Calculated properties

Q: What does rev-vdW-DF2 give for GeS6Sn2 (R-3)?
A: The directionally averaged hole effective mass (harmonic mean) is 0.996 m_e.

Task: estimate the r2SCAN meta-GGA result for BaCa2Pb (Cmcm).
Answer: Debye temperature (elastic) 161.4 K